adsorbed TaHCl₄ on Al-terminated Al₃Ta(110) by rev-vdW-DF2 → shortest interfacial Ta–Al bond, adsorbate Ta to surface Al 2.79 Å, shortest bond between an Ta atom of the adsorbate and an Ta atom of the surface 2.90 Å, shortest interfacial Cl–Al bond, adsorbate Cl to surface Al 2.32 Å, shortest interfacial H–Al bond, adsorbate H to surface Al 1.72 Å, d_max(Ta-Cl) within the adsorbate 2.60 Å, r(Ta–H) within the adsorbate 1.84 Å